Formula  Case  Theory  Remark  Result
elementary step CH* -> C* + H* on the Ru(0001) surface  -  harmonic transition-state theory on r2SCAN+rVV10//rev-vdW-DF2  the same calculation in rev-vdW-DF2 missed its lab check on barriers  lg(k_fwd/s⁻¹) at 200 °C 5.4; lg(k_fwd/s⁻¹) at 300 °C 6.8; lg(k_fwd/s⁻¹) at 400 °C 7.8; log10 of the reverse rate constant in s⁻¹ at 300 °C, per site at unit coverages 5.8
MoCl5* → MoCl4* + Cl* on Mo(110) with 5.3 × 10¹⁴ Cl atoms/cm² present beforehand  surface cell area 1.12 nm²  harmonic transition-state theory on optB88-vdW//rev-vdW-DF2  the same calculation in rev-vdW-DF2 missed its lab check on clean surfaces' barriers; the layer rearranges into a higher form than its reference, and a lower one may exist; it may split as it lands; the barrier may be too low, as DFT didn't follow the whole path  lg(k_fwd/s⁻¹) at 200 °C 9.3; lg(k_fwd/s⁻¹) at 300 °C 9.8; lg(k_fwd/s⁻¹) at 400 °C 10.2; log10 of the reverse rate constant in s⁻¹ at 300 °C, per site at unit coverages -0.2
decomposition of surface-bound CH3CH2OH to surface-bound CH3CH2O and H on Ir(111) with 11.6 coadsorbed F atoms per nm²  surface cell area 1.03 nm²  harmonic transition-state theory on rev-vdW-DF2  this method missed its lab check on clean surfaces' barriers  lg(k_fwd/s⁻¹) at 200 °C -1.3; lg(k_fwd/s⁻¹) at 300 °C 1.3; lg(k_fwd/s⁻¹) at 400 °C 3.1; log10 of the reverse rate constant in s⁻¹ at 300 °C, per site at unit coverages 6.4
CHCHCHCHCO(ads) → CCHCHCHCO(ads) + H(ads) on the Rh(111) surface  -  harmonic transition-state theory on rev-vdW-DF2  this method missed its lab check on barriers  lg(k_fwd/s⁻¹) at 200 °C 8.4; lg(k_fwd/s⁻¹) at 300 °C 9.3; lg(k_fwd/s⁻¹) at 400 °C 9.9; log10 of the reverse rate constant in s⁻¹ at 300 °C, per site at unit coverages 8.4
reaction CH3NH2* → CH3NH* + H* on Si-terminated ZrSi2(021) (axes c < a < b)  -  harmonic transition-state theory on RPBE//rev-vdW-DF2  -  lg(k_fwd/s⁻¹) at 200 °C 5.0; lg(k_fwd/s⁻¹) at 300 °C 6.4; lg(k_fwd/s⁻¹) at 400 °C 7.3; log10 of the reverse rate constant in s⁻¹ at 300 °C, per site at unit coverages -2.4; log10 of the reactive sticking coefficient at 300 °C -7.1
the reaction chain-C6* → 2 CCC* on Al/Co-terminated CoAl(110)  chain-C6: a chain of bare carbon atoms  harmonic transition-state theory on RPBE//rev-vdW-DF2  -  lg(k_fwd/s⁻¹) at 200 °C -6.5; lg(k_fwd/s⁻¹) at 300 °C -3.3; lg(k_fwd/s⁻¹) at 400 °C -1.1